| formula | symmetry | case | functional | remark | result |
|---|---|---|---|---|---|
| sapphire (Al2O3) | - | hydrogen–carbon defect pair (H_{i}–C_{O}), total magnetic moment 1 μB for q = -2 and 0 μB for q = -3 | HISS | one charge is never the lowest (negative U); the pair isn't bound at some charges; this method missed its lab check | (−2/−3) charge transition level above the VBM 6.04 eV; (−2/−3) charge transition level below the CBM 3.41 eV |
| zinc blende GaAs | - | vacancy–carbon defect pair (v_{Ga}–C_{As}), spin magnetic moments of 0 and 1 μB in charge states 0 and -1, respectively, metastable in charge state -1 | DFT-r2SCAN | the same atoms are lower as another defect; the pair isn't bound at some charges; this method missed its lab check | (0/−1) charge transition level above the VBM 0.85 eV; (0/−1) charge transition level below the CBM 0.11 eV |
| cubic Y2O3 | Ia-3 | scandium substitutional on yttrium, most stable geometry for each charge state | DFT-HSE06 | not checked against measurements | (0/−1) charge transition level above the VBM 5.44 eV; pressure dependence of the (0/-1) level above EV, d(ET − EV)/dP 21 meV/GPa; pressure coefficient of EC − ε(0/-1) 8 meV/GPa |
| hexagonal GeO2 | - | missing oxygen atom, spin magnetic moments of 1 and 0 μB in charge states +1 and 0, respectively, metastable in charge state +1 | HISS | one charge is never the lowest (negative U); this method missed its lab check | (+1/0) charge transition level above the VBM 1.75 eV; (+1/0) charge transition level below the CBM 5.16 eV |
| MgO | Fm-3m | lithium–gallium defect pair (Li_{Mg}–Ga_{Mg}), most stable geometry for each charge state | DD-r2SCAN | the pair may not be bound; not checked against measurements | (0/−2) charge transition level above the VBM 7.68 eV; pressure dependence of the (0/-2) level above EV, d(ET − EV)/dP 57 meV/GPa; pressure coefficient of EC − ε(0/-2) 8 meV/GPa |
| orthorhombic Sb2Se3 | Pnma | interstitial Cu | r2SCAN+rVV10 with HSE06 band edges | a lower state may be missing; less sure for a partly filled d or f shell; a charge may not be stable | (+3/+1) charge transition level above the VBM 0.08 eV; (+3/+1) charge transition level below the CBM 1.33 eV |
| c-In2O3 | - | oxygen–hydrogen defect pair (O_{i}–H_{i}), spin magnetic moments of 0 and 1 μB in charge states +1 and 0, respectively, metastable in charge state +1 | HISS | one charge is never the lowest (negative U); this method missed its lab check | (+1/0) charge transition level above the VBM 2.24 eV; (+1/0) charge transition level below the CBM 1.31 eV |
| 4H-SiC | - | magnesium–carbon defect pair (Mg_{Si}–C_{Si}), most stable geometry for each charge state | DD-r2SCAN | the spin is unsure; its two charges lie on unlike sites or axes; not checked against measurements | (0/−1) charge transition level above the VBM 1.03 eV; pressure dependence of the (0/-1) level above EV, d(ET − EV)/dP -31 meV/GPa; pressure coefficient of EC − ε(0/-1) 34 meV/GPa |
| wurtzite GaN | - | beryllium–iron defect pair (Be_{i}–Fe_{Ga}), most stable geometry for each charge state | DFT-HSE06 | not checked against measurements | (+1/0) charge transition level above the VBM 3.07 eV; pressure dependence of the (+1/0) level above EV, d(ET − EV)/dP 21 meV/GPa; pressure coefficient of EC − ε(+1/0) 18 meV/GPa |
| baddeleyite-type HfO2 | - | hydrogen–tin defect pair (H_{i}–Sn_{Hf}), spin magnetic moments of 1 and 0 μB in charge states 0 and -1, respectively, metastable in charge state -1 | DFT-HSE06 | one charge is never the lowest (negative U) | (0/−1) charge transition level above the VBM 4.04 eV; (0/−1) charge transition level below the CBM 1.68 eV |
| wurtzite ZnO | - | vacancy–silver defect pair (v_{Zn}–Ag_{Zn}), total magnetic moment 0 μB for q = -1 and 1 μB for q = -2 | DFT-r2SCAN | this method missed its lab check | (−1/−2) charge transition level above the VBM 0.72 eV; (−1/−2) charge transition level below the CBM 0.54 eV |
| 3R-MoS2 | R3m | hydrogen substitutional on sulfur, Wyckoff 3a site, 3-fold coordinated by Mo, mean neighbour distance 2.40 Å | DD-RSH-CAM | a charge may not be stable; this method missed its lab check | (+1/0) charge transition level above the VBM 0.11 eV; (+1/0) charge transition level below the CBM 1.21 eV |